| compound | space group | system | functional | remark | transverse orbital magnetoresistance Δρ/ρ at Bλ = 100 T nm (averaged over three axes) [%] | transverse orbital magnetoresistance Δρ/ρ at Bλ = 1000 T nm (averaged over three axes) [%] | longitudinal orbital MR (three-axis average, field × mean free path = 100 T nm) [%] | longitudinal orbital MR (three-axis average, field × mean free path = 1000 T nm) [%] |
|---|---|---|---|---|---|---|---|---|
| tetragonal CuSe2Tl | I-42d | r2SCAN-relaxed structure | LAK + Boltzmann transport with a constant mean free path | not checked against measurements; its Fermi surface is small, so slight doping could change this greatly; it has a gap, or nearly one, in some functional, so may be no metal | 6.7 | 290 | 1.1 | 9.4 |
| orthorhombic B3CoW3 | Cmcm | r²SCAN geometry, a < b < c setting | r2SCAN + Boltzmann transport with a constant mean free path | not checked against measurements | 4.5 | 95 | 2.3 | 32 |